Simulation summary

| Compound | Case | Method | Remark | Result |
|---|---|---|---|---|
| 6.25 cat.% La-doped HfO₂ in the m-phase (P21/c) with 1.56% of its O sites vacant for charge balance and the dopants progressively filling adjoining cation layers perpendicular to the b direction of the ferroelectric cell | unstrained Hf₃₀La₂O₆₃ supercell | r2SCAN meta-GGA | - | average low-frequency dielectric constant at constant strain 18.6; lowest principal static κ at fixed strain 15.7; middle eigenvalue of the static dielectric tensor at fixed strain 19.6; ε_max^S (static, largest principal value) 20.6 |
| rock-salt MgO co-substituted with 1 B at Mg sites and 1 N at O sites in 16 formula units | clamped single-domain crystal at 0 K, lowest-energy atomic arrangement found, optimized at zero stress, space group Cm, referred to pseudocubic axes a ≤ b ≤ c | DFT (PBEsol) | the same calculation in r2SCAN+rVV10 missed its lab check; r2SCAN+rVV10 misses the rise in permittivity seen in real (Be,Mg)O films | mean static dielectric constant ε0 10.5; static dielectric constant ε0 in the a direction 10.2; zero-frequency dielectric constant for E ∥ b 10.7; static relative permittivity along the c axis 10.7 |
| tetragonal P42/nmc HfO₂ co-doped with Gd on 12.5% of cation sites and F on 6.25% of anion sites | σ = 0, single SQS configuration, Hf₂₈Gd₄O₆₀F₄ | r2SCAN meta-GGA | the same calculation in r2SCAN+rVV10 missed its lab check; the tetragonal cell is distorted, and is tetragonal only on average | average low-frequency dielectric constant at constant strain 35.4; lowest principal static κ at fixed strain 20.4; middle eigenvalue of the static dielectric tensor at fixed strain 35.3; ε_max^S (static, largest principal value) 50.6 |
| charge-compensated Mg-doped tetragonal Hf₀.₂₅Zr₀.₇₅O₂ (P42/nmc) with Mg on 3.12% of cation sites and vacancies on 1.56% of O sites | σ = 0, single SQS configuration, Zr₂₄Hf₇MgO₆₃ | r2SCAN meta-GGA | the same calculation in r2SCAN+rVV10 missed its lab check | average low-frequency dielectric constant at constant strain 62.7; lowest principal static κ at fixed strain 18.9; middle eigenvalue of the static dielectric tensor at fixed strain 77.3; ε_max^S (static, largest principal value) 91.9 |
| Zn-doped m-ZrO₂ (P21/c), 3.12 cat% Zn, with 1.56% compensating O vacancies | in-plane lattice fixed to the polar phase's (001) plane at +2% biaxial strain, most stable orientation of this phase, one Zr₃₁ZnO₆₃ special quasirandom structure | r2SCAN meta-GGA | not checked against measurements | average low-frequency dielectric constant at constant strain 19.9; static relative permittivity perpendicular to the film, strain fixed, long and twofold axes in-plane 22.2; direction-averaged optical permittivity 4.79; lowest principal static κ at fixed strain 16.9; middle eigenvalue of the static dielectric tensor at fixed strain 20.5; ε_max^S (static, largest principal value) 22.3 |
| anatase-type TiO₂ with Ti-site co-doping by 3 P and 1 Li per 16 formula units | lowest in energy of the arrangements tried, relaxed to σij = 0, P1 space group, ideal anatase frame with a ≤ b, one domain, fixed-strain response at 0 K | DFT-LDA | the same calculation in r2SCAN+rVV10 missed its lab check | mean static dielectric constant ε0 25.9; static dielectric constant ε0 in the a direction 28.5; zero-frequency dielectric constant for E ∥ b 30.5; static relative permittivity along the c axis 18.7 |
| Ga-doped m-Hf₀.₂₅Zr₀.₇₅O₂ (P21/c), 12.5 cat% Ga, with 3.12% compensating O vacancies | σ = 0, single SQS configuration, Zr₂₁Hf₇Ga₄O₆₂ | r2SCAN+rVV10 | - | average low-frequency dielectric constant at constant strain 18.3; lowest principal static κ at fixed strain 16.0; middle eigenvalue of the static dielectric tensor at fixed strain 18.6; ε_max^S (static, largest principal value) 20.4 |
| PbTiO₃ with the perovskite structure | (110) film biaxially strained by 0%, space group P1, axes apc ≤ bpc, single-domain state at 0 K, mechanically clamped | DFT-LDA | the same calculation in r2SCAN+rVV10 missed its lab check; the cell is polar, so this may be a frozen ferroelectric's response | mean static dielectric constant ε0 262; static dielectric constant perpendicular to the film 135; static dielectric constant ε0 in the a direction 208; zero-frequency dielectric constant for E ∥ b 65.7; static relative permittivity along the c axis 510 |
| In-substituted perovskite SrHfO₃ (1 In_Hf + 1 H_i per 8 f.u.) | 0 K clamped monodomain response, lowest-energy atomic arrangement found, zero-stress geometry in P1, axes apc ≤ bpc ≤ cpc | DFT (PBEsol) | the same calculation in r2SCAN+rVV10 missed its lab check | mean static dielectric constant ε0 27.5; static dielectric constant ε0 in the a direction 24.6; zero-frequency dielectric constant for E ∥ b 25.9; static relative permittivity along the c axis 31.9 |
| perovskite-phase BaZrO₃ with Sn occupying 6 of the Zr sites in 8 formula units | single quasirandom supercell, lattice fixed at its zero-stress parameters, P4/mmm phase, a ≤ b ≤ c in pseudocubic notation, single-domain state at 0 K | DFT-LDA | the same calculation in r2SCAN+rVV10 missed its lab check; its symmetry isn't settled | mean static dielectric constant ε0 24.2; static dielectric constant ε0 in the a direction 23.9; zero-frequency dielectric constant for E ∥ b 23.9; static relative permittivity along the c axis 24.8 |
| Tb-doped m-HfO₂ (P21/c), 6.25 cat% Tb, with 1.56% compensating O vacancies | σ = 0, single SQS configuration, Hf₃₀Tb₂O₆₃ | DFT-LDA | - | average low-frequency dielectric constant at constant strain 17.2; lowest principal static κ at fixed strain 14.4; middle eigenvalue of the static dielectric tensor at fixed strain 17.7; ε_max^S (static, largest principal value) 19.4 |
| polar orthorhombic (Pca21) Hf0.5Zr0.5O2 with Tb on 18.8% of the cation sites and compensating vacancies on 4.69% of the O sites | stress-free, one quasi-random Hf13Zr13Tb6O61 cell | DFT (PBEsol) | the polar phase is strongly distorted; a more distorted form of the stress-free polar phase is lower | average low-frequency dielectric constant at constant strain 27.2; clamped static relative permittivity along a (long axis) 22.9; ε22(0), electronic plus ionic, at fixed strain 26.1; static dielectric constant along the polar c axis at fixed strain 32.4 |
| Y+V co-substituted ZrO₂ with the tetragonal P42/nmc structure (cation-site fractions: 6.25% Y, 6.25% V) | σ = 0, single SQS configuration, Zr₂₈Y₂V₂O₆₄ | DFT (PBEsol) | the same calculation in r2SCAN+rVV10 missed its lab check | average low-frequency dielectric constant at constant strain 39.8; lowest principal static κ at fixed strain 25.1; middle eigenvalue of the static dielectric tensor at fixed strain 44.3; ε_max^S (static, largest principal value) 50.0 |
| Y+W co-substituted Hf₀.₅Zr₀.₅O₂ with the tetragonal P42/nmc structure (cation-site fractions: 6.25% Y, 3.12% W) | σ = 0, single SQS configuration, Zr₁₅Hf₁₄Y₂WO₆₄ | HSE06 hybrid DFT | the same calculation in r2SCAN+rVV10 missed its lab check | average low-frequency dielectric constant at constant strain 46.6; lowest principal static κ at fixed strain 21.4; middle eigenvalue of the static dielectric tensor at fixed strain 50.7; ε_max^S (static, largest principal value) 67.7 |
| (Bi + F)-doped rutile TiO₂ (16-f.u. cell, 1 Ti replaced with Bi, 1 O replaced with F) | most stable configuration found, fully relaxed cell, P1 symmetry, parent rutile axes a ≤ b, monodomain response at 0 K and fixed strain | DFT (PBEsol) | the same calculation in r2SCAN+rVV10 missed its lab check; the rutile cell can't hold a distortion that may lower it; a very soft mode makes the permittivity uncertain along one axis; functionals disagree on whether it's polar; the cell is polar, so this may be a frozen ferroelectric's response; undoped rutile TiO2 comes out much too soft | mean static dielectric constant ε0 237; static dielectric constant ε0 in the a direction 169; zero-frequency dielectric constant for E ∥ b 155; static relative permittivity along the c axis 388 |
| monoclinic (P21/c) HfO2 with C on 3.12% of the anion sites and compensating vacancies on 3.12% of the O sites | stress-free, Hf32C2O60 cell | HSE06 hybrid DFT | - | average low-frequency dielectric constant at constant strain 16.9; lowest principal static κ at fixed strain 15.0; middle eigenvalue of the static dielectric tensor at fixed strain 17.7; ε_max^S (static, largest principal value) 18.1 |
| perovskite-phase SrTiO₃ with Pb occupying 2 of the Sr sites in 8 formula units | one quasirandom cell, stress-free, Pm space group, pseudocubic axes ordered a ≤ b ≤ c, monodomain, 0 K, strain fixed | DFT (PBEsol) | the same calculation in r2SCAN+rVV10 missed its lab check; a very soft mode makes the permittivity uncertain along one axis; the cell is polar, so this may be a frozen ferroelectric's response; its symmetry isn't settled; omits the quantum motion that keeps real SrTiO3 non-polar | mean static dielectric constant ε0 610; static dielectric constant ε0 in the a direction 1580; zero-frequency dielectric constant for E ∥ b 129; static relative permittivity along the c axis 108 |
| perovskite CaTiO₃/CaHfO₃ (111) superlattice | repeat unit of 3 + 1 cation layers, cell fully relaxed in P21/c, pseudocubic a, b, c from shortest to longest, fixed-cell monodomain response at 0 K | r2SCAN+rVV10 with PBEsol's Born charges and ε∞ | this method missed its lab check; r2SCAN+rVV10 overestimates undoped CaTiO3's permittivity | mean static dielectric constant ε0 112; cross-plane static dielectric constant κ 89.4; static dielectric constant ε0 in the a direction 102; zero-frequency dielectric constant for E ∥ b 116; static relative permittivity along the c axis 116 |
| polar orthorhombic (Pca21) ZrO₂ with Tb on 12.5% of the cation sites and compensating vacancies on 3.12% of the O sites | σ = 0, single SQS configuration, Zr₂₈Tb₄O₆₂ | DFT (PBEsol) | a more distorted form of the stress-free polar phase is lower | average low-frequency dielectric constant at constant strain 27.3; clamped static relative permittivity along a (long axis) 21.9; ε22(0), electronic plus ionic, at fixed strain 27.5; static dielectric constant along the polar c axis at fixed strain 32.4 |
| perovskite-phase BaTiO₃ with C occupying 1 of the Ti sites in 8 formula units | single-domain R3m phase at 0 K, strain fixed at the stress-free geometry, pseudocubic a ≤ b ≤ c | r2SCAN+rVV10 with PBEsol's Born charges and ε∞ | this method missed its lab check; functionals give different forms of the perovskite cell; the cell is polar, so this may be a frozen ferroelectric's response | mean static dielectric constant ε0 42.4; static dielectric constant ε0 in the a direction 42.4; zero-frequency dielectric constant for E ∥ b 42.4; static relative permittivity along the c axis 42.4 |
| W-substituted SrHfO₃ perovskite (1 W replacing Hf, 1 Sr vacancy, 8-f.u. cell) | 0 K clamped monodomain response, lowest-energy atomic arrangement found, zero-stress geometry in P1, axes apc ≤ bpc ≤ cpc | DFT (PBEsol) | the same calculation in r2SCAN+rVV10 missed its lab check; the cell is polar, so this may be a frozen ferroelectric's response | mean static dielectric constant ε0 39.0; static dielectric constant ε0 in the a direction 44.1; zero-frequency dielectric constant for E ∥ b 39.2; static relative permittivity along the c axis 33.8 |
| Mg-doped rock-salt BaO (2 Mg replacing Ba in 16 formula units) | one SQS configuration, stress-free cell, SG Cm, axes ordered a ≤ b ≤ c (pseudocubic), single domain, 0 K, fixed strain | DFT-LDA | the same calculation in r2SCAN+rVV10 missed its lab check; the cell is polar, so this may be a frozen ferroelectric's response | mean static dielectric constant ε0 30.7; static dielectric constant ε0 in the a direction 31.3; zero-frequency dielectric constant for E ∥ b 31.3; static relative permittivity along the c axis 29.6 |
| polar orthorhombic (Pca21) HfO₂ with La on 12.5% of the cation sites and compensating vacancies on 3.12% of the O sites | (001) film, in-plane biaxial strain +2%, a single quasi-random Hf₂₈La₄O₆₂ configuration | DFT (PBEsol) | not checked against measurements; the polar phase is strongly distorted | average low-frequency dielectric constant at constant strain 28.1; εzz^S (static, z along the film normal) 30.5; direction-averaged optical permittivity 5.03; clamped static relative permittivity along a (long axis) 23.3; ε22(0), electronic plus ionic, at fixed strain 30.4; static dielectric constant along the polar c axis at fixed strain 30.5 |
| anatase TiO2 with 1 Sc for Ti and 1 Cl for O in 16 formula units | lowest arrangement found, stress-free, space group Pm, the ideal anatase cell's axes a ≤ b, single domain at 0 K and fixed strain | DFT (PBEsol) | the same calculation in r2SCAN+rVV10 missed its lab check; the cell is polar, so this may be a frozen ferroelectric's response | mean static dielectric constant ε0 58.3; static dielectric constant ε0 in the a direction 67.7; zero-frequency dielectric constant for E ∥ b 79.7; static relative permittivity along the c axis 27.5 |
| tetragonal polymorph of Hf₀.₇₅Zr₀.₂₅O₂ (P42/nmc) with germanium replacing 3.12% of the host cations | σ = 0, single SQS configuration, Hf₂₃Zr₈GeO₆₄ | r2SCAN+rVV10 | this method missed its lab check; functionals disagree widely | average low-frequency dielectric constant at constant strain 60.4; lowest principal static κ at fixed strain 18.0; middle eigenvalue of the static dielectric tensor at fixed strain 79.0; ε_max^S (static, largest principal value) 84.1 |
| Al+V co-substituted ZrO₂ with the tetragonal P42/nmc structure (cation-site fractions: 3.12% Al, 3.12% V) | σ = 0, single SQS configuration, Zr₃₀AlVO₆₄ | HSE06 hybrid DFT | the same calculation in r2SCAN+rVV10 missed its lab check | average low-frequency dielectric constant at constant strain 47.8; lowest principal static κ at fixed strain 19.9; middle eigenvalue of the static dielectric tensor at fixed strain 56.8; ε_max^S (static, largest principal value) 66.6 |
| polar orthorhombic (Pca21) Hf0.5Zr0.5O2 with Ca on 3.12% of the cation sites, compensating vacancies on 1.56% of the O sites and uncompensated vacancies on 1.56% of the O sites | stress-free, one quasi-random Zr16Hf15CaO62 cell | DFT (PBEsol) | not checked against measurements | average low-frequency dielectric constant at constant strain 25.1; direction-averaged optical permittivity 5.48; clamped static relative permittivity along a (long axis) 22.2; ε22(0), electronic plus ionic, at fixed strain 27.0; static dielectric constant along the polar c axis at fixed strain 26.0 |
| (In, W) co-doped rutile TiO₂ with 2 In and 1 W on Ti sites in 16 formula units | most stable configuration found, fully relaxed cell, P1 symmetry, parent rutile axes a ≤ b, monodomain response at 0 K and fixed strain | DFT (PBEsol) | the same calculation in r2SCAN+rVV10 missed its lab check; the rutile cell can't hold a distortion that may lower it; the cell is polar, so this may be a frozen ferroelectric's response; undoped rutile TiO2 comes out much too soft | mean static dielectric constant ε0 152; static dielectric constant ε0 in the a direction 99.7; zero-frequency dielectric constant for E ∥ b 102; static relative permittivity along the c axis 254 |
| monoclinic (P21/c) Hf0.5Zr0.5O2 with Ca on 6.25% of the cation sites and Ta on 12.5% of the cation sites | stress-free, one quasi-random Hf13Zr13Ta4Ca2O64 cell | r2SCAN+rVV10 | - | average low-frequency dielectric constant at constant strain 19.2; lowest principal static κ at fixed strain 15.5; middle eigenvalue of the static dielectric tensor at fixed strain 20.1; ε_max^S (static, largest principal value) 21.9 |
| polar orthorhombic (Pca21) Hf0.5Zr0.5O2 with Ho on 18.8% of the cation sites and compensating vacancies on 4.69% of the O sites | stress-free, one quasi-random Hf13Zr13Ho6O61 cell | DFT (PBEsol) | the polar phase is strongly distorted; a more distorted form of the stress-free polar phase is lower | average low-frequency dielectric constant at constant strain 28.2; clamped static relative permittivity along a (long axis) 24.2; ε22(0), electronic plus ionic, at fixed strain 26.9; static dielectric constant along the polar c axis at fixed strain 33.6 |
| (Sc, W) co-doped monoclinic Hf₀.₅Zr₀.₅O₂ (P21/c) with 12.5% Sc and 6.25% W on the cation sites | σ = 0, single SQS configuration, Hf₁₃Zr₁₃Sc₄W₂O₆₄ | HSE06 hybrid DFT | - | average low-frequency dielectric constant at constant strain 19.2; lowest principal static κ at fixed strain 15.7; middle eigenvalue of the static dielectric tensor at fixed strain 19.8; ε_max^S (static, largest principal value) 22.1 |
| Sc- and F-doped o-Hf₀.₅Zr₀.₅O₂ (Pca2₁), Sc on 3.12% of cation sites and F on 1.56% of anion sites | σ = 0, single SQS configuration, Zr₁₆Hf₁₅ScO₆₃F | r2SCAN meta-GGA | - | average low-frequency dielectric constant at constant strain 23.4; clamped static relative permittivity along a (long axis) 20.4; ε22(0), electronic plus ionic, at fixed strain 25.2; static dielectric constant along the polar c axis at fixed strain 24.6 |